Computed values

Nb2S3Se (P3m1), -2% biaxial strain in the (0001) plane; PBE+D3(BJ); strain component in the direction normal to (0001) 0.823 %
MoSSe (P6$_3$mc, hexagonal), (0001) plane strained biaxially by +1.5%; PBE+D3(BJ); strain component in the direction normal to (0001) -0.544 %